{"compound": "TiO2 (rutile phase, 16-f.u. supercell, 1 Ti replaced with Si)", "system": "stress-free, space group Fmmm", "method": "DD-PBE0 on r2SCAN+rVV10 geometries", "remark": "not checked against measurements", "calculated band gap [eV]": 3.0}
{"compound": "TiO2 in the anatase structure", "system": "(112) layer biaxially strained by 0%, I41/amd space group", "method": "r2SCAN+rVV10", "remark": "not checked against measurements", "calculated band gap [eV]": 2.5}
{"compound": "HfO2, tetragonal, S.G. P42/nmc, cation sites 6.25% In and 6.25% Ta", "system": "no applied stress, one SQS realization with cell contents Hf28In2Ta2O64", "method": "HSE", "remark": "not checked against measurements; the tetragonal cell is distorted, and is tetragonal only on average", "calculated band gap (counting any defect levels) [eV]": 5.5}
{"compound": "rutile TiO2 with 2 In for Ti and 2 Sb for Ti in 8 formula units", "system": "lowest arrangement found, stress-free, space group C2/m", "method": "HSE06 on r2SCAN+rVV10 geometries", "remark": "not checked against measurements", "calculated band gap [eV]": 3.5}
{"compound": "antiparallel bilayer of GaSe-type AlTe on InSe in AbbA CbbC stacking", "system": "stacking order: bottom → top, anions: uppercase, in-plane lattices: strained to match", "method": "optB86b-vdW", "remark": "not checked against measurements", "calculated band gap [eV]": 1.0}
{"compound": "layered hexagonal (held flat) ZnO with Mg on 16.7% of the cation sites", "system": "clamped to the wurtzite phase's (0001) plane at 0% biaxial strain, one quasi-random Zn40Mg8O48 cell", "method": "GGA-PBEsol", "remark": "the same calculation in HSE06 missed its lab check", "calculated band gap (counting any defect levels) [eV]": 1.4}
{"compound": "wurtzite GaN with Lu on 8.33% of the cation sites", "system": "(0001) film at +2% biaxial strain, one quasi-random Ga44Lu4N48 cell", "method": "HSE06 on r2SCAN+rVV10 geometries", "remark": "this method missed its lab check", "calculated band gap (counting any defect levels) [eV]": 3.0}
{"compound": "tetragonal (P42/nmc) ZrO2 with Ba on 3.12% of the cation sites and compensating vacancies on 1.56% of the O sites", "system": "clamped to the polar phase's (111) plane at -1% biaxial strain, in its own lowest orientation, one quasi-random Zr31BaO63 cell", "method": "DFT-LDA", "remark": "not checked against measurements", "calculated band gap (counting any defect levels) [eV]": 3.8}